Simulation summary

GeSi₇Ti₂W₂ (P4mm) by GGA-PBEsol → formation energy -0.44 eV atom⁻¹
Ge₄HfNi₄Ti₂Zr (Pm), under +3.38% shear between [010] and [001] by AK13 → calculated Eg^dir 0.663 eV
RuRh2 (I4/mmm) by rSCAN → density of electronic states g(E) within roughly 0.2 eV on either side of the Fermi level 0.969 states/eV per atom, average Fermi velocity 5.455 10⁵ m/s
As₄Se₅ (P2₁/m) by r²SCAN+D3(BJ) → incompressibility 15 GPa